First-principles data

[HSE06-D3(BJ)//r²SCAN+rVV10] α-cristobalite SiO2(101) with 4.9 single silanols per nm², reaction O-GeMe3* + O3 → O-GeMe2(OOOMe)* (oxidant's insertion; following O-H* + GeMe4 → O-GeMe3* + CH4; the grafted Ge is bonded to one O of the surface), 1.63 nm² cell (remark: not checked against measurements; one determinant describes ozone poorly): forward reaction barrier from the adsorbed state = 1.14 eV, TS energy vs. separated reactants = 0.96 eV, reverse barrier = 3.38 eV, Ea,overall (largest energy increase from any state to a later one) = 1.14 eV
[RPBE//r²SCAN+rVV10] (2×1)-reconstructed Si(100) surface with each dimer atom capped by a single Cl, etch step (*O)2(*SiCl)SiCl + Cl2(g) → (*O)2SiCl2 + *SiCl2 (Cl2 breaking the Si-Si dimer bond; O inserted in two of its back bonds), simulation cell of 1.18 nm² (remark: r2SCAN+rVV10 missed its lab check on barriers; a lower path may exist): ΔE‡ relative to the adsorbed reactants = 1.30 eV, ETS (relative to separated reactants) = 1.39 eV, reverse barrier = 2.64 eV, overall activation barrier ΔE‡ (largest uphill difference between any state and a subsequent one) = 1.39 eV